Simulation summary

Within r2SCAN ΔSCF, interstitial H next to interstitial H in zinc-blende GaAs (F-43m) (charge 0, atom: As with 4 Ga at 2.45 to 2.48 Å, 2.8 Å from the defect) (remark: such values missed their lab check; one k-point can split like atoms by about 0.3 eV) is found to have a binding-energy shift of the As 3d photoemission peak from its position in the defect-free material of -0.04 eV, an initial-state As 3d binding-energy shift with respect to the pristine crystal of -0.03 eV and a final-state contribution to the As 3d core-level shift relative to the perfect crystal of -0.01 eV. Within r2SCAN ΔSCF, the As-F pair (As(Si)–F(O)) in quartz (silicon dioxide) (P3221) (charge -2, atom: As with 2 O at 1.83 Å and 1 Si at 2.50 Å, part of the defect) (remark: such values missed their lab check) is found to have an As 3d binding energy minus that of arsenic substituting for silicon in charge state +1 of -6.29 eV, an initial-state term of ΔEB(As 3d) (reference: As on the Si site, defect charge +1) of -6.46 eV and a final-state contribution to the As 3d core-level shift relative to As on the Si site in charge state +1 of 0.17 eV. An As atom (bonded to 1 As at 2.52 Å, 1 Ga at 2.53 Å and 1 In at 2.63 Å; 1.0 Å into the In0.5Ga0.5As from the interface) in a stack of Al2O3 on the As-terminated In0.5Ga0.5As(001) surface was studied in r2SCAN ΔSCF on HSE06 geometries (remark: atoms' shifts narrowly missed their lab check; one small model of the interface; the alloy is an ordered stand-in), where its ΔBE(As 3d) vs. the In0.5Ga0.5As interior mean equals 0.27 eV. Within r2SCAN ΔSCF, the As-N pair (As(Si)–N(i)) in diamond cubic silicon (Fd-3m) (charge 0, atom: As with 4 Si at 2.38 to 2.76 Å, part of the defect) (remark: such values missed their lab check; one k-point can split like atoms by about 0.3 eV) is found to have an As 3d binding energy minus that of arsenic substituting for silicon in charge state +1 of -1.05 eV, an initial-state term of ΔEB(As 3d) (reference: As on the Si site, defect charge +1) of -1.03 eV and a final-state contribution to the As 3d core-level shift relative to As on the Si site in charge state +1 of -0.02 eV. Within r2SCAN ΔSCF on HSE06 geometries, an As atom (bonded to 1 Al at 2.41 Å and 2 Ga at 2.42 to 2.43 Å; 0.7 Å into the GaAs from the interface) in a stack of Al2O3 on the As-terminated GaAs(001) surface (remark: atoms' shifts narrowly missed their lab check; one small model of the interface) is found to have a ΔBE(As 3d) vs. the GaAs interior mean of -0.57 eV.